According to r2SCAN+rVV10//rev-vdW-DF2, cyclo-CCH<sub>2</sub>CH<sub>2</sub>CH(O)CHCH<sub>2</sub>CH<sub>2</sub>CH_ads at the Rh(211) surface (remark: the same calculation in rev-vdW-DF2 missed its lab check; the slab's lower magnetic state isn't used) has a formation energy (against H2O(g), CH4(g) and H2(g)) of 7.35 eV. At the r2SCAN on r2SCAN+rVV10 geometries level, substitutional Zr_Hf defect at the (010) 180° domain wall of Pca2_1 HfO<sub>2</sub> (tetragonal order reversed and polar layers in registry across the DW (local Pbca structure), defect charge 0, site (0, 0, 0) of the nonpolar reference cell, 1 defect/53 Å² of DW) (remark: not checked against measurements) shows a binding energy to the wall (positive if they attract) of 0.001 eV and a size of its energy difference between the two domains of 0.001 eV. At the r2SCAN+rVV10 level, monoclinic (P21/c) ZrO2 with Co on 3.12% of the cation sites and compensating vacancies on 1.56% of the O sites (stress-free, one quasi-random Zr31CoO63 cell) shows a mean Bader charge of Co of 1.36 e, a mean Bader charge of Zr of 2.68 e and a mean Bader charge of O of -1.34 e. At the PBEsol level, calcium- and titanium-codoped wurtzite AlN, with 25% and 25% of cation sites occupied, respectively (cell and ions relaxed to zero stress, single Al<sub>24</sub>Ca<sub>12</sub>Ti<sub>12</sub>N<sub>48</sub> SQS cell) (remark: not checked against measurements) shows a lattice constant a of 3.337 Å and a lattice constant c of 5.098 Å. At the ωB97M-V without VV10//ωB97X-D3(BJ) level, gaseous VF (name: vanadium monofluoride) shows a dipole moment of 3.41 D. At the transition-state theory with Eckart tunneling on PW6B95-D3(BJ)//ωB97X-D3(BJ) level, the gas-phase reaction RhCl(PF3)2 + N2H4 → Rh(NH2NH)(PF3)2 + HCl (remark: the same calculation in ωB97M-V missed its lab check on rates; overstated, as the saddle lies below the reactants; the pair may be trapped as a complex) shows a log10 of the rate constant in cm³ molecule⁻¹ s⁻¹ (100 °C, high-pressure limit) of -10.0, a log10 of the rate constant in cm³ molecule⁻¹ s⁻¹ (200 °C, high-pressure limit) of -10.7, a log10 of the rate constant in cm³ molecule⁻¹ s⁻¹ (300 °C, high-pressure limit) of -11.5 and a log10 of the rate constant in cm³ molecule⁻¹ s⁻¹ (400 °C, high-pressure limit) of -12.1. According to scalar-relativistic ωB97M-V, an isolated neutral Br–In atom pair (state: lowest found, energy reference: free atoms) (remark: not checked against measurements) has an interaction energy (0.3 Å apart) of 10265.6 eV, an interaction energy (0.35 Å apart) of 6957.9 eV, an interaction energy (0.4 Å apart) of 4930.5 eV, an interaction energy (0.45 Å apart) of 3471.4 eV, an interaction energy (0.5 Å apart) of 2500.8 eV and an interaction energy (0.6 Å apart) of 1410.0 eV. At the r2SCAN on r2SCAN+rVV10 geometries level, a surface O atom (bonded to H and Si, and to Hf of the adsorbate; level with the adsorbate-free surface's top heavy atom) beside the adsorbed product of the step O-HfCl3* + MeOH → O-HfCl2(OMe)* + HCl (earlier: HfCl4 binds at O-H and loses Cl as HCl) on silanol-terminated SiO<sub>2</sub> (α-cristobalite, (101) face) with 4.9 single ≡Si–OH sites per nm² (surface concentration Γ = 0.61 nm⁻²) (remark: the product may have lower forms) shows a Bader charge of O (ground state) of -1.46 e and a Bader charge of O (with the core hole, counting its charge) of -0.90 e. According to harmonic transition-state theory on RPBE//rev-vdW-DF2, CH<sub>2</sub>NC(a) → CHNC(a) + H(a) on the Mo(111) facet has a log10 of the forward rate constant in s⁻¹ (200 °C) of 10.5, a log10 of the forward rate constant in s⁻¹ (300 °C) of 10.9, a log10 of the forward rate constant in s⁻¹ (400 °C) of 11.2 and a log10 of the backward rate constant in s⁻¹ (300 °C, per site at unit coverages) of 6.2. At the r2SCAN level, the Σ21 (4-21)[11-2] symmetric tilt grain boundary in rock-salt ZrN (remark: not checked against measurements) shows a work of separation of 2.62 J/m². According to r2SCAN+rVV10, Hf(NMe2)4 adsorbed on hydroxylated monoclinic HfO2(-111), with 2.3 terminal OH, 2.3 bridging OH and 2.3 H2O per nm² (adsorbed without dissociation, 0.76/nm²) (remark: at best metastable, as a reacted form is lower in r2SCAN+rVV10; a bond of the surface opens) has a shortest bond from adsorbate N to surface Hf of 2.40 Å, a shortest bond from adsorbate Hf to surface O of 2.34 Å, a largest change in Hf-N bond length on adsorption of 0.191 Å, a largest change in C-N bond length on adsorption of 0.032 Å and a largest change in C-H bond length on adsorption of 0.011 Å. According to r2SCAN, an O atom (bonded to 2 Ga; 2.78 Å from the defect) at an O vacancy holding one H (charge +1; as H on metal; the missing O was bonded to 3 Ga; nearest metals Ga at 1.9 Å, Ga at 2.4 Å, Ga at 2.6 Å, Ga at 3.0 Å and Zn at 3.3 Å) in non-crystalline Ga-Zn oxide of metal composition Ga:Zn = 2:1 (remark: such values missed their lab check; a learned potential made the glass; includes a lasting rearrangement of the glass) has a quadrupole coupling C_Q of ¹⁷O of -5.30 MHz and a field-gradient asymmetry η of 0.79. According to ωB97M-V//ωB97X-D3(BJ), formation of the OH⁻ fragment ion from gas-phase GaCl<sub>2</sub>(OH)⁻ by neutral loss of GaCl<sub>2</sub> (remark: not checked against measurements) has a dissociation energy at 0 K of 4.00 eV. At the r2SCAN+rVV10 level, P42/nmc-phase HfO<sub>2</sub> whose cation sites are 6.25% La and whose O sites are 1.56% vacant, the vacancies compensating the dopant (film constrained in plane to the (111) net of the polar phase, biaxially strained by -3%, own lowest-energy orientation, alloy modeled by one Hf<sub>30</sub>La<sub>2</sub>O<sub>63</sub> SQS) (remark: the tetragonal cell is distorted, and is tetragonal only on average) shows an effective coordination number of La of 8.0, a mean bond length of La of 2.438 Å, an effective coordination number of Hf of 6.7, a mean bond length of Hf of 2.129 Å, an effective coordination number of O of 3.4 and a mean bond length of O of 2.139 Å. According to ωB97M-V//r2SCAN+rVV10, the etch step *Ga + *OH + HCl(g) → *Ga-Cl + H2O(g) (HCl turning OH into H2O) on GaN(0001), with OH on three in four of the top Ga atoms and H2O on the rest (1.05 nm² cell) (remark: not checked against measurements; the polar slab has an unscreened field; the surface is metastable, as it has a lower form) has a reaction energy (from the separated reactants to the separated products, at the best site found) of -0.63 eV. At the r2SCAN ΔSCF on HSE06 geometries level, an Al atom (bonded to 4 O at 1.82 to 2.01 Å; 1.6 Å from the defect's centre; 1.9 Å into the amorphous Al2O3 from the interface) at an O vacancy (charge 0; 0.3 Å into the amorphous Al2O3 from the interface) in a stack of amorphous HfO<sub>2</sub>/amorphous Al<sub>2</sub>O<sub>3</sub> heterostructure (remark: atoms' shifts narrowly missed their lab check; one small model of the interface; the frozen core made Al's shifts 12% off in test molecules) shows a core-level Al 2p binding-energy shift (relative to the mean line inside the amorphous Al2O3 without the defect) of -0.63 eV. At the r2SCAN+rVV10 level, Mg in place of Ga at the 180° domain wall on (10-10) in wurtzite GaN (the zigzag inversion boundary IDB*, charge -1, one defect per 197 Å² of wall) shows a shortest bond of Mg (at its best place at the wall) of 2.01 Å, a Bader charge of Mg (at its best place at the wall) of 1.70 e, a shortest bond of Mg (in its preferred domain) of 2.03 Å and a Bader charge of Mg (in its preferred domain) of 1.70 e. According to r2SCAN, Cu (copper) in Fm-3m (constant hydrostatic P = 8 GPa, tension ∥ [111], other σ<sub>ij</sub> relaxed, σ and ε referenced to the state under P alone) has a volume change (at 1% tensile strain) of 0.5 %, a volume change (at 2.5% tensile strain) of 1.2 %, a volume change (at 5% tensile strain) of 2.6 %, a volume change (at 7.5% tensile strain) of 4.2 % and a volume change (at 10% tensile strain) of 5.8 %. According to B2GP-PLYP-D3(BJ)//ωB97X-D3(BJ), the gas-phase dissociation tBu-dad → (CH3)3CNCHCHNC(CH2)(CH3)2 + H (parent molecule: 1,4-di-tert-butyl-1,4-diazabutadiene) (remark: not checked against measurements) has a bond dissociation energy at 0 K of 4.25 eV. At the HSE06 level, an H atom in an interstitial position near the boundary between nitrided SiO<sub>2</sub> and 4H-SiC polar faces (3.5 Å into the amorphous SiO2 from interface 1, the Si face, (0001), of 4H-SiC against nitrided SiO2, bonded to 1 O at charge +1, bonded to 1 Si at charge -1, Fermi level at the VBM of 4H-SiC, against H2 molecules) (remark: one site in one model; not checked against measurements) shows a formation energy (charge 0) of 2.31 eV and a formation energy (charge -1) of 3.95 eV. At the PBEsol level, oxygen-deficient Al-doped rutile TiO<sub>2</sub> (2 Ti-site Al and 1 O vacancy in 8 f.u.) (epitaxial (100) film at a biaxial strain of +2%, most stable of the arrangements tested, P1 structure, in the ideal rutile frame) (remark: not checked against measurements; the cell is polar, so this may be a frozen ferroelectric's response; undoped rutile TiO2 comes out much too soft; includes local shifts around the defects) shows an ionic polarization from formal charges of 15.8 μC/cm². At the ωB97M-V//ωB97X-D3(BJ) level, the gas-phase dissociation Htfac⁻ → CF3C(OH)CHC(O)CH2⁻ (rearranged) + H (parent molecule: trifluoroacetylacetone (enol)) (remark: not checked against measurements) shows a dissociation energy at 0 K of 1.89 eV. According to ωB97M-V//ωB97X-D3(BJ) (ωB97X-V for some structures), the gas-phase protolysis Ni(acac)2 + N2H4 → Ni(NH2NH)(acac) + Hacac (Hacac: acetylacetone (enol), acac: acetylacetonate) (remark: this method missed its lab check on activation energies; a ground state's spin is unsure; spin-contaminated) has a transition-state enthalpy at 298 K (relative to the separated reactants, singlet path, step 2 of 2) of 50.6 kJ/mol. At the r2SCAN+rVV10 level, wurtzite Al0.75Sc0.25N with Y on 16.7% of the cation sites ((0001) film at 0% biaxial strain, one quasi-random Al28Sc12Y8N48 cell, uniform polarization reversal through the layered hexagonal structure) (remark: not checked against measurements) shows a switching barrier of 236.9 meV per formula unit and an energy of the reversed state relative to the start, with the dopants left in place of -1.9 meV per formula unit. At the r2SCAN+rVV10 level, the removal of one surface atom as NiI2(g) on initially clean NiAl(110) after adsorption of 4.3 I atoms per nm² (surface area of 0.92 nm² per cell) (remark: not checked against measurements; an upper bound) shows a removal energy (at the easiest site found, with any ligands taken from the surface) of 5.32 eV. According to PBEsol, rutile-type TiO<sub>2</sub> with 2 La on the Ti sublattice and 2 Cl on the O sublattice per 8-formula-unit cell (energetically preferred among sampled configurations, mechanically free, P1 structure) (remark: not checked against measurements; the rutile cell is probably only metastable; the rutile cell is partly reconstructed) has a lowest zone-center optical phonon (24-atom cell, no LO-TO splitting) of 48 cm-1 and a highest zone-center optical phonon (24-atom cell, no LO-TO splitting) of 800 cm-1. According to r2SCAN+rVV10, the reaction B-N + H2 → B-H + H-N of one molecule with one B-N bond in H-containing amorphous SiBCN (8 at.% H, simulated as Si<sub>28</sub>B<sub>24</sub>N<sub>54</sub>C<sub>8</sub>H<sub>10</sub>) (at one 1.4 Å bond picked as typical, with the attacked B bonded to 2 N and 1 C, and the leaving N to 1 H, 1 B and 1 Si at angles of 120° and 123° to the bond, at the transition state) (remark: the glass is a bond-switching model; the attacked bond doesn't fully break) has an imaginary wavenumber with the rest of the glass held still of 1470 cm-1, a distance from the attacked B to the leaving N of 1.52 Å, a distance from the attacked B to the molecule's attacking H of 1.57 Å, a distance from the molecule's attacking H to the transferred H of 1.09 Å and a distance from the leaving N to the transferred H of 1.28 Å. According to PBEsol on rescaled r2SCAN geometries, a free-standing 3.96 nm thick (110) film of CuAl2 in I4/mcm (37 atomic layers, both faces Al-terminated and cut 1.35 Å above the next Al layer, 300 K, current along [1-1-1]) (remark: not checked against measurements) has a ballistic conductance per width (Fermi level shifted by -0.2 eV) of 39.6 G₀/nm, a ballistic conductance per width (Fermi level shifted by -0.1 eV) of 39.7 G₀/nm, a ballistic conductance per width (Fermi level shifted by +0.1 eV) of 41.4 G₀/nm and a ballistic conductance per width (Fermi level shifted by +0.2 eV) of 39.9 G₀/nm. According to LAK on r2SCAN geometries, ZnO (P63mc) with Ge on 2.08% of the Zn sites (8.8×10²⁰ cm⁻³) (periodic array of neutral dopants, at the undoped r2SCAN lattice, no spin-orbit coupling) (remark: not checked against measurements) has a Fermi level above the conduction band edge (undoped host with as many electrons in jellium) of 1.442 eV. At the r2SCAN-D4//ωB97X-D3(BJ) level, the dissociative attachment of a free electron to BiF<sub>2</sub> (gas phase, products BiF⁻ and F) (remark: not checked against measurements) shows a thermochemical threshold energy at 0 K of 2.50 eV. At the CCSD(T)//ωB97X-D3(BJ) level, the gas-phase dissociative ionization e⁻ + 4-FC6H4NH2 → C6H6N⁺ (SMILES Nc1cc[c]cc1) + F + 2 e⁻ (parent molecule: 4-fluoroaniline) shows a thermochemical threshold energy at 0 K of 13.09 eV. According to r2SCAN, Ge (germanium) in Fd-3m ((111)[11-2] shear at a constant hydrostatic pressure of 8 GPa, other stress components relaxed, stress and strain relative to the hydrostatic state) (remark: not checked against measurements) has an ideal shear strength (first peak of the true stress) of 5.71 GPa and an engineering shear strain at the peak stress of 24.5 %.